First-principles data

Calculations on cubic WRuGe2 (#225) with r²SCAN yield a lattice constant a of 6.133 Å.

Calculations on Mg2CdHgSeTe3 (Pm) with BLYP+D3 yield a volume of 33.0 Å³/atom.

Calculations on trigonal Mg2GeO4 (#164) with SevenNet-0+D3(BJ) (machine-learned potential) yield an energy of formation of -2.39 eV/atom.

With r²SCAN, we obtain for tetragonal Ag2ZnGeTe4 (#82) a lattice constant a of 6.361 Å and a lattice constant c of 12.08 Å.

Calculations on rhombohedral HfInSe2 (#160) with SevenNet-l3i5 (machine-learned potential) yield an energy of formation of -0.95 eV/atom.

Calculations on HfTa2WC4 (P2/m) with r²SCAN (remark: doubtful: the cell and its end members may not have kept one structure) yield an energy of mixing from Ta3WC4 and Hf3WC4 in the R-3m structure of -20.91 meV/atom.

Calculations on a (11-20) slab of rhombohedral Ni2Cu2Al3 (#160) (4.0 Å thick film) with AM05 (remark: doubtful: it includes the strain energy of another functional's geometry) yield a surface energy of 1.88 J/m2.

With PET-OMat-S (machine-learned potential), we obtain for a neutral vacancy on the titanium sublattice (VTi) (11-fold site) in trigonal Ti6CoSe2 (#157) (27-atom supercell, elemental reference states) a defect formation energy of 1.59 eV.

With r²SCAN, we obtain for a niobium substitutional on tantalum (NbTa) in tetragonal Sr3Ta2O7 (#139) (substitution level 1/4) a lattice constant a of 4.018 Å, a lattice constant c of 20.76 Å, a mean distance from the doped site to its 6 nearest neighbours of 2.044 Å and a change in volume per atom of 0.187 %.

Calculations on a potassium substitutional on scandium (KSc) in wolframite-type ScTaO4 (#13) (substitution level 1/8) with r²SCAN yield a net spin moment of the cell of 2 μB and a largest spin moment on one atom of 0.469 μB.

Calculations on Zr substituting for Hf in HfNb4C3 (P63/mmc) (25% Zr) with HISS yield a density of states within about 0.4 eV of the Fermi level of 0.354 states/eV per atom.

Calculations on orthorhombic BeZn3O4 (#31) with r²SCAN yield a lattice constant a of 6.163 Å, a lattice constant b of 5.350 Å and a lattice constant c of 5.011 Å.

Calculations on triclinic CaCuW2O8 (#2) with r²SCAN yield a largest spin moment on one atom of 0.682 μB.

Calculations on a film with its surfaces parallel to the (100) planes of FeGe2 (thickness ~9 Å, Si replacing the outermost Ge atoms) with HSE yield a density of states within about 0.2 eV of the Fermi level of 0.401 states/eV per atom, a spin polarisation near the Fermi level of 11.18 % and a largest spin moment on one atom of 2.631 μB.

With r²SCAN, we obtain for a cesium substitutional on rubidium (Cs_Rb) in tetragonal Rb2VCl4Br2 (#139) (substitution level 1/8) a spin polarisation near the Fermi level of 98.26 % and a net spin moment of the cell of 4 μB.

Calculations on the (001) surface of TiMnO4 (P2/c) (9.7 Å film) with GGA-PBEsol (remark: not the ground state) yield a surface energy of 1.34 J/m2.